[sX-LDA] RbNa5As2 (space group Immm) (remark: doubtful: the gap is so narrow that the bands may be crossed or inverted): calculated band gap = 0.05 eV
[N12] LiSnAs (space group R-3m): second-order elastic constant C33 = 49.72 GPa, second-order elastic constant C44 = 34.81 GPa, polycrystalline Poisson's ratio ν (Hill average) = 0.233
[hybrid DFT (HSE06)] Sc2Mn2PbSi (space group Imma, #74): density of states N(E) averaged over approximately E_F ± 0.4 eV = 0.321 states/eV per atom, spin polarization near E_F = -42.67 %, largest single-site spin moment (m_max) = 4.229 μB, ΔH_mix relative to ScMnPb (P4/nmm) and ScMnSi (P4/nmm) = 53.66 meV per atom
[DFT (LDA)] TiMo2Mn (space group F-43m, #216), Ti_Mn×, 32-atom cell: density of states N(E) averaged over approximately E_F ± 0.4 eV = 0.765 states/eV per atom